Simulation summary

Within transition-state theory on PBE0-D3(BJ), the gas-phase reaction LaCp3 + H2O → LaCp2(OH) + CpH (remark: not checked against measurements; the saddle lies below the separated products; the barrier from the reactants' complex may be much higher) is found to have a decadic logarithm of the rate per molecule (s⁻¹) at T = 200 °C with 100 Pa of the co-reactant of -0.1, a decadic logarithm of the rate per molecule (s⁻¹) at T = 300 °C with 100 Pa of the co-reactant of 0.5 and a decadic logarithm of the rate per molecule (s⁻¹) at T = 400 °C with 100 Pa of the co-reactant of 0.9.

the gas-phase reaction In(iPr-amd) + H2O → In(OH) + HiPr-amd (iPr-amd: N,N'-diisopropylacetamidinato) was studied in transition-state theory on CCSD(T)//PBE0-D3(BJ) (remark: not checked against measurements; the saddle lies below the separated products; the reactants first form a complex; the barrier from the reactants' complex may be much higher), where its decadic logarithm of the rate per molecule (s⁻¹) at T = 200 °C with 100 Pa of the co-reactant equals 3.0, its decadic logarithm of the rate per molecule (s⁻¹) at T = 300 °C with 100 Pa of the co-reactant equals 2.8 and its decadic logarithm of the rate per molecule (s⁻¹) at T = 400 °C with 100 Pa of the co-reactant equals 2.6.

the gas-phase reaction BEt3 + H2S → BEt2(SH) + C2H6 was studied in transition-state theory on ωB97M-V//PBE0-D3(BJ) (remark: not checked against measurements; the barrier from the reactants' complex may be much higher), where its decadic logarithm of the rate per molecule (s⁻¹) at T = 200 °C with 100 Pa of the co-reactant equals -7.8, its decadic logarithm of the rate per molecule (s⁻¹) at T = 300 °C with 100 Pa of the co-reactant equals -6.1 and its decadic logarithm of the rate per molecule (s⁻¹) at T = 400 °C with 100 Pa of the co-reactant equals -4.8.

Within transition-state theory on ωB97M(2)//PBE0-D3(BJ), the gas-phase reaction SiPh(OMe)3 + NH3 → Si(NH2)(OMe)3 + C6H6 (remark: not checked against measurements; the barrier from the reactants' complex may be much higher) is found to have a decadic logarithm of the rate per molecule (s⁻¹) at T = 200 °C with 100 Pa of the co-reactant of -19.7, a decadic logarithm of the rate per molecule (s⁻¹) at T = 300 °C with 100 Pa of the co-reactant of -15.9 and a decadic logarithm of the rate per molecule (s⁻¹) at T = 400 °C with 100 Pa of the co-reactant of -13.2.

the gas-phase reaction Ir(Me-amd)(chd) + H2 → IrH(chd) + HMe-amd (Me-amd: N,N'-dimethylacetamidinato, chd: 1,3-cyclohexadiene) was studied in transition-state theory on ωB97M(2)//PBE0-D3(BJ) (remark: not checked against measurements; the saddle lies below the separated products; oxidative addition wasn't searched), where its decadic logarithm of the rate per molecule (s⁻¹) at T = 200 °C with 100 Pa of the co-reactant equals -6.9, its decadic logarithm of the rate per molecule (s⁻¹) at T = 300 °C with 100 Pa of the co-reactant equals -3.8 and its decadic logarithm of the rate per molecule (s⁻¹) at T = 400 °C with 100 Pa of the co-reactant equals -1.7.

the gas-phase reaction V(OMe)4 + H2O → V(OH)(OMe)3 + MeOH was studied in transition-state theory on PBE0-D3(BJ) (remark: not checked against measurements; the barrier from the reactants' complex may be much higher), where its decadic logarithm of the rate per molecule (s⁻¹) at T = 200 °C with 100 Pa of the co-reactant equals -0.2, its decadic logarithm of the rate per molecule (s⁻¹) at T = 300 °C with 100 Pa of the co-reactant equals 0.2 and its decadic logarithm of the rate per molecule (s⁻¹) at T = 400 °C with 100 Pa of the co-reactant equals 0.6.

the gas-phase reaction Sn(OMe)4 + NH3 → Sn(NH2)(OMe)3 + MeOH was studied in transition-state theory on ωB97M(2)//PBE0-D3(BJ) (remark: not checked against measurements; the saddle lies below the separated products; the reactants first form a complex; the barrier from the reactants' complex may be much higher), where its decadic logarithm of the rate per molecule (s⁻¹) at T = 200 °C with 100 Pa of the co-reactant equals 1.2, its decadic logarithm of the rate per molecule (s⁻¹) at T = 300 °C with 100 Pa of the co-reactant equals 1.4 and its decadic logarithm of the rate per molecule (s⁻¹) at T = 400 °C with 100 Pa of the co-reactant equals 1.6.

Within transition-state theory on PBE0-D3(BJ), the gas-phase reaction SiMe(OMe)3 + NH3 → Si(NH2)(OMe)3 + CH4 (remark: not checked against measurements; the barrier from the reactants' complex may be much higher) is found to have a decadic logarithm of the rate per molecule (s⁻¹) at T = 200 °C with 100 Pa of the co-reactant of -20.5, a decadic logarithm of the rate per molecule (s⁻¹) at T = 300 °C with 100 Pa of the co-reactant of -16.6 and a decadic logarithm of the rate per molecule (s⁻¹) at T = 400 °C with 100 Pa of the co-reactant of -13.8.

the gas-phase reaction AsEt3 + HF → AsEt2F + C2H6 was studied in transition-state theory on ωB97M(2)//PBE0-D3(BJ) (remark: not checked against measurements; the barrier from the reactants' complex may be much higher), where its decadic logarithm of the rate per molecule (s⁻¹) at T = 200 °C with 100 Pa of the co-reactant equals -19.8, its decadic logarithm of the rate per molecule (s⁻¹) at T = 300 °C with 100 Pa of the co-reactant equals -15.8 and its decadic logarithm of the rate per molecule (s⁻¹) at T = 400 °C with 100 Pa of the co-reactant equals -13.0.

Within transition-state theory on CCSD(T)//PBE0-D3(BJ), the gas-phase reaction B(NEt2)3 + H2O → B(NEt2)2(OH) + HNEt2 (remark: not checked against measurements; the barrier from the reactants' complex may be much higher) is found to have a decadic logarithm of the rate per molecule (s⁻¹) at T = 200 °C with 100 Pa of the co-reactant of -9.4, a decadic logarithm of the rate per molecule (s⁻¹) at T = 300 °C with 100 Pa of the co-reactant of -7.2 and a decadic logarithm of the rate per molecule (s⁻¹) at T = 400 °C with 100 Pa of the co-reactant of -5.7.

the gas-phase reaction RhCp(CO)2 + H2 → RhH(CO)2 + CpH was studied in transition-state theory on CCSD(T)//PBE0-D3(BJ) (remark: not checked against measurements; the saddle lies below the separated products; oxidative addition wasn't searched), where its decadic logarithm of the rate per molecule (s⁻¹) at T = 200 °C with 100 Pa of the co-reactant equals -13.7, its decadic logarithm of the rate per molecule (s⁻¹) at T = 300 °C with 100 Pa of the co-reactant equals -10.6 and its decadic logarithm of the rate per molecule (s⁻¹) at T = 400 °C with 100 Pa of the co-reactant equals -8.4.

the gas-phase reaction Ta(NtBu)(NEt2)3 + HF → Ta(NtBu)F(NEt2)2 + HNEt2 was studied in transition-state theory on PBE0-D3(BJ) (remark: not checked against measurements; the reactants first form a complex; the barrier from the reactants' complex may be much higher), where its decadic logarithm of the rate per molecule (s⁻¹) at T = 200 °C with 100 Pa of the co-reactant equals 5.5, its decadic logarithm of the rate per molecule (s⁻¹) at T = 300 °C with 100 Pa of the co-reactant equals 4.9 and its decadic logarithm of the rate per molecule (s⁻¹) at T = 400 °C with 100 Pa of the co-reactant equals 4.5.

Within transition-state theory on r2SCAN-D4//PBE0-D3(BJ), the gas-phase reaction Te(SiMe3)2 + H2O → Te(SiMe3)(OH) + SiHMe3 (remark: not checked against measurements; the barrier from the reactants' complex may be much higher) is found to have a decadic logarithm of the rate per molecule (s⁻¹) at T = 200 °C with 100 Pa of the co-reactant of -27.8, a decadic logarithm of the rate per molecule (s⁻¹) at T = 300 °C with 100 Pa of the co-reactant of -22.5 and a decadic logarithm of the rate per molecule (s⁻¹) at T = 400 °C with 100 Pa of the co-reactant of -18.7.

the gas-phase reaction MoI4 + NH3 → MoI3(NH2) + HI was studied in transition-state theory on CCSD(T)//PBE0-D3(BJ) (remark: not checked against measurements; the barrier from the reactants' complex may be much higher), where its decadic logarithm of the rate per molecule (s⁻¹) at T = 200 °C with 100 Pa of the co-reactant equals -5.2, its decadic logarithm of the rate per molecule (s⁻¹) at T = 300 °C with 100 Pa of the co-reactant equals -3.7 and its decadic logarithm of the rate per molecule (s⁻¹) at T = 400 °C with 100 Pa of the co-reactant equals -2.6.

the gas-phase reaction SiH3(NiPr2) + H2O → SiH2(NiPr2)(OH) + H2 was studied in transition-state theory on ωB97M(2)//PBE0-D3(BJ) (remark: not checked against measurements; the barrier from the reactants' complex may be much higher), where its decadic logarithm of the rate per molecule (s⁻¹) at T = 200 °C with 100 Pa of the co-reactant equals -13.8, its decadic logarithm of the rate per molecule (s⁻¹) at T = 300 °C with 100 Pa of the co-reactant equals -11.1 and its decadic logarithm of the rate per molecule (s⁻¹) at T = 400 °C with 100 Pa of the co-reactant equals -9.2.

the gas-phase reaction GaMe2(OiPr) + HF → GaMeF(OiPr) + CH4 was studied in transition-state theory on ωB97M-V//PBE0-D3(BJ) (remark: not checked against measurements; the barrier from the reactants' complex may be much higher), where its decadic logarithm of the rate per molecule (s⁻¹) at T = 200 °C with 100 Pa of the co-reactant equals -1.3, its decadic logarithm of the rate per molecule (s⁻¹) at T = 300 °C with 100 Pa of the co-reactant equals -0.6 and its decadic logarithm of the rate per molecule (s⁻¹) at T = 400 °C with 100 Pa of the co-reactant equals -0.1.